Computed values

A Cl atom (bonded to Hf of the surface) of reacted HCl (split into Cl (on Hf) and H (on O)) on clean (-111) face of HfO2 in the monoclinic phase (areal coverage of 0.76 per square nanometer) was studied in PBEsol ΔSCF on r2SCAN+rVV10 geometries (remark: not checked against measurements; other products may be lower), where its core-level Cl 2p3/2 binding-energy shift (relative to Cl bonded to H in gaseous HCl) equals -3.92 eV.
Within r2SCAN ΔSCF on r2SCAN+rVV10 geometries, a Cl atom (bonded to Al and 2 Ru of the surface) of reacted TiCl4 (split into Cl3Ti (on Al and Ru) and Cl (on Al and Ru)) on pristine RuAl (110) facet (areal coverage of 1.00 per square nanometer) (remark: not checked against measurements; other products may be lower) is found to have a core-level Cl 2p3/2 binding-energy shift (relative to Cl bonded to Ti in gaseous TiCl4, after adding the adsorbate-free surface's work function) of -2.44 eV, an initial-state part of the Cl 2p3/2 shift (relative to Cl bonded to Ti in gaseous TiCl4, after adding the adsorbate-free surface's work function) of 0.27 eV and a final-state (screening) part of the Cl 2p3/2 shift (relative to Cl bonded to Ti in gaseous TiCl4, after adding the adsorbate-free surface's work function) of -2.71 eV.
A Cl atom (bonded to Zr, and to Ru of the surface; one of 2 alike) of intact adsorbed ZrCl4 on bare Ru(0001) (coverage 0.99 per nm²) was studied in PBEsol ΔSCF on r2SCAN+rVV10 geometries (remark: not checked against measurements), where its core-level Cl 2p3/2 binding-energy shift (relative to Cl bonded to Zr in gaseous ZrCl4, after adding the adsorbate-free surface's work function) equals -2.18 eV.
A Cl atom (bonded to Si of the surface) of reacted SiMe2Cl2 (split into C2H6ClSi (on Ni and Si) and Cl (on Si)) on bare (010) surface of NiSi (space group Pnma, b < a and b < c) (areal coverage of 0.89 per square nanometer) was studied in PBEsol ΔSCF on r2SCAN+rVV10 geometries (remark: not checked against measurements; the thin slab distorts; the surface is metastable, as it has a lower form; other products may be lower), where its core-level Cl 2p3/2 binding-energy shift (relative to Cl bonded to Si in gaseous SiMe2Cl2, after adding the adsorbate-free surface's work function) equals -2.28 eV.
Within PBEsol ΔSCF on r2SCAN+rVV10 geometries, a Cl atom (bonded to Al; accepting an H bond from O; one of 2 alike) of intact adsorbed AlMeCl2 on amorphous Al2O3 with 7.2 OH groups/nm² (areal coverage of 0.90 per square nanometer) (remark: not checked against measurements; one small patch, and a learned potential made the glass; the surface is metastable, as it has a lower form) is found to have a core-level Cl 2p3/2 binding-energy shift (relative to Cl bonded to Al in gaseous AlMeCl2) of -1.56 eV.
A Cl atom (in ClMoO2; bonded to Mo) of the adsorbed product of the step Si-H* + MoO2Cl2 → Si-MoO2Cl* + HCl on H/Si(111) (1 ML, one H on each top Si) (areal coverage of 0.87 per square nanometer) was studied in HSE06 ΔSCF on r2SCAN+rVV10 geometries (remark: not checked against measurements; the product may have lower forms; less sure, as electrons probably drifted into a level that the hole pulls down), where its core-level Cl 2p3/2 binding-energy shift (relative to Cl bonded to Mo in gaseous MoO2Cl2) equals -2.40 eV.
Within PBEsol ΔSCF on r2SCAN+rVV10 geometries, a Cl atom (in ClH2Si; bonded to Si) of reacted SiH2Cl2 (split into ClH2Si (on O) and Cl (on Ga)) on amorphous InGaZnO4 with 6.9 OH per nm² (coverage 0.86 per nm²) (remark: not checked against measurements; one small patch, and a learned potential made the glass; the surface is metastable, as it has a lower form; other products may be lower) is found to have a core-level Cl 2p3/2 binding-energy shift (relative to Cl bonded to Si in gaseous SiH2Cl2) of -1.93 eV.
Within HSE06 ΔSCF on r2SCAN+rVV10 geometries, a Cl atom (in BClH2N; bonded to B) of the adsorbed product of the step O-BCl2* + NH3 → O-BCl(NH2)* + HCl (earlier: BCl3 binds at O-H and loses Cl as HCl) on OH-terminated α-cristobalite SiO2(101) bearing 4.9 single Si–OH groups per square nanometer (areal coverage of 0.61 per square nanometer) (remark: not checked against measurements; the product may have lower forms) is found to have a core-level Cl 2p3/2 binding-energy shift (relative to Cl bonded to B in gaseous BCl3) of -1.06 eV.
A Cl atom (bonded to 3 Ir of the surface) of reacted ClF3 (split into Cl (on Ir) and 3 × F (on Ir)) on clean Ir(111) (areal coverage of 0.98 per square nanometer) was studied in r2SCAN ΔSCF on r2SCAN+rVV10 geometries (remark: not checked against measurements; other products may be lower), where its core-level Cl 2p3/2 binding-energy shift (relative to Cl bonded to 3 F in gaseous ClF3, after adding the adsorbate-free surface's work function) equals -8.50 eV, its initial-state part of the Cl 2p3/2 shift (relative to Cl bonded to 3 F in gaseous ClF3, after adding the adsorbate-free surface's work function) equals -4.13 eV and its final-state (screening) part of the Cl 2p3/2 shift (relative to Cl bonded to 3 F in gaseous ClF3, after adding the adsorbate-free surface's work function) equals -4.37 eV.
A Cl atom (bonded to Nb, and to Rh of the surface; one of 2 alike) of intact adsorbed NbCl5 on clean Rh(111) (areal coverage of 1.01 per square nanometer) was studied in RPBE ΔSCF on r2SCAN+rVV10 geometries (remark: not checked against measurements; at best metastable, as a reacted form is lower), where its core-level Cl 2p3/2 binding-energy shift (relative to Cl bonded to Nb in gaseous NbCl5, 2.27 Å from its heavy neighbour, after adding the adsorbate-free surface's work function) equals -2.42 eV.
Within r2SCAN ΔSCF on r2SCAN+rVV10 geometries, a Cl atom (bonded to 3 Mo of the surface) of the adsorbed product of the step TiCl4 → TiCl3* + Cl* on clean Mo(110) (areal coverage of 0.89 per square nanometer) (remark: not checked against measurements; the product may have lower forms) is found to have a core-level Cl 2p3/2 binding-energy shift (relative to Cl bonded to Ti in gaseous TiCl4, after adding the adsorbate-free surface's work function) of -2.01 eV, an initial-state part of the Cl 2p3/2 shift (relative to Cl bonded to Ti in gaseous TiCl4, after adding the adsorbate-free surface's work function) of 0.64 eV and a final-state (screening) part of the Cl 2p3/2 shift (relative to Cl bonded to Ti in gaseous TiCl4, after adding the adsorbate-free surface's work function) of -2.65 eV.
A Cl atom (in Cl5Si2; bonded to Si; one of 5 alike) of reacted Si2Cl6 (split into Cl5Si2 (on Ni) and Cl (on Al and Ni)) on bare NiAl(110) (coverage 1.08 per nm²) was studied in RPBE ΔSCF on r2SCAN+rVV10 geometries (remark: not checked against measurements; other products may be lower), where its core-level Cl 2p3/2 binding-energy shift (relative to Cl bonded to Si in gaseous Si2Cl6, after adding the adsorbate-free surface's work function) equals -1.98 eV.
Within HSE06 ΔSCF on r2SCAN+rVV10 geometries, a Cl atom (no bond to the surface; accepting 3 H bonds from O) of reacted HfCl4 (split into Cl3Hf (on O) and Cl (with no bond to the surface)) on AlN(0001) with H2O adsorbed on a quarter of the first-layer Al atoms and OH on all the others (areal coverage of 1.00 per square nanometer) (remark: not checked against measurements; the slab has an unscreened polarization field; the surface is metastable, as it has a lower form; other products may be lower) is found to have a core-level Cl 2p3/2 binding-energy shift (relative to Cl bonded to Hf in gaseous HfCl4) of -4.09 eV.
A Cl atom (bonded to Si of the surface) of reacted SiH2Cl2 (split into ClH2Si (on N and Si) and Cl (on Si)) on beta-Si3N4 (0001) (clean surface) (areal coverage of 0.67 per square nanometer) was studied in PBEsol ΔSCF on r2SCAN+rVV10 geometries (remark: not checked against measurements; the surface is metastable, as it has a lower form; other products may be lower), where its core-level Cl 2p3/2 binding-energy shift (relative to Cl bonded to Si in gaseous SiH2Cl2) equals -1.29 eV.
Within RPBE ΔSCF on r2SCAN+rVV10 geometries, a Cl atom (bonded to Al of the surface) of reacted HCl (split into Cl (on Al) and H (on Al)) on clean Al(111) (areal coverage of 0.91 per square nanometer) (remark: not checked against measurements; other products may be lower) is found to have a core-level Cl 2p3/2 binding-energy shift (relative to Cl bonded to H in gaseous HCl, after adding the adsorbate-free surface's work function) of -5.30 eV.
Within r2SCAN ΔSCF on r2SCAN+rVV10 geometries, a Cl atom (in Cl2OP; bonded to P, and to Cu of the surface) of reacted POCl3 (split into Cl2OP (on Cu) and Cl (on Cu)) on bare Cu(111) (coverage 1.14 per nm²) (remark: not checked against measurements; other products may be lower) is found to have a core-level Cl 2p3/2 binding-energy shift (relative to Cl bonded to P in gaseous POCl3, after adding the adsorbate-free surface's work function) of -3.61 eV, an initial-state part of the Cl 2p3/2 shift (relative to Cl bonded to P in gaseous POCl3, after adding the adsorbate-free surface's work function) of -0.59 eV and a final-state (screening) part of the Cl 2p3/2 shift (relative to Cl bonded to P in gaseous POCl3, after adding the adsorbate-free surface's work function) of -3.02 eV.